crystal & symmetry & system & theory & result \\
\hline
Ca$_{2}$PtGe$_{2}$ & C2/m, No. 12 & Sn$_{Ge}$ center (4-fold site), 1/12 substitution & r2SCAN & density of states within about 0.4 eV of the Fermi energy 0.391 states/eV per atom \\
Y$_{8}$Ag$_{2}$Ga & C2/m, No. 12 & (110) face, 9.8 Å slab & LDA & density of states within about 0.2 eV of the Fermi energy 1.332 states/eV per atom \\